r2SCAN run on AgZnCr4Se8 (F-43m), at 600 K (remark: metallic, and in good metals electrons carry most of the heat; the lattice part leaves out scattering by electrons, so may be too high) finished: phonon thermal conductivity (κph) = 2.8 W m-1 K-1, monoisotopic lattice thermal conductivity = 2.8 W m-1 K-1, lattice thermal conductivity κL for 100 nm grains = 1.8 W m-1 K-1, lattice component of thermal diffusivity = 1.5 mm²/s, constant-volume heat capacity = 1.91 MJ/(m³ K), heat-capacity-weighted mean anharmonic linewidth relative to frequency (%) = 2.3
r2SCAN run on CoMn2S4 (#12), at 300 K (remark: metallic, and in good metals electrons carry most of the heat; the lattice part leaves out scattering by electrons, so may be too high) finished: phonon thermal conductivity (κph) = 1.6 W m-1 K-1, monoisotopic lattice thermal conductivity = 1.6 W m-1 K-1, lattice thermal conductivity κL for 100 nm grains = 1.4 W m-1 K-1, lattice component of thermal diffusivity = 0.67 mm²/s, constant-volume heat capacity = 2.32 MJ/(m³ K), heat-capacity-weighted mean anharmonic linewidth relative to frequency (%) = 6.3
r2SCAN run on Ho3ScO6 (#148), at 300 K finished: phonon thermal conductivity (κph) = 12 W m-1 K-1, monoisotopic lattice thermal conductivity = 12 W m-1 K-1, lattice thermal conductivity κL for 100 nm grains = 5.6 W m-1 K-1, lattice component of thermal diffusivity = 5.2 mm²/s, constant-volume heat capacity = 2.39 MJ/(m³ K), heat-capacity-weighted mean anharmonic linewidth relative to frequency (%) = 1.5
r2SCAN run on Mg6TiO8 (Fm-3m), at 300 K finished: phonon thermal conductivity (κph) = 13 W m-1 K-1, monoisotopic lattice thermal conductivity = 13 W m-1 K-1, lattice thermal conductivity κL for 100 nm grains = 8.1 W m-1 K-1, lattice component of thermal diffusivity = 4.1 mm²/s, constant-volume heat capacity = 3.06 MJ/(m³ K), heat-capacity-weighted mean anharmonic linewidth relative to frequency (%) = 1.4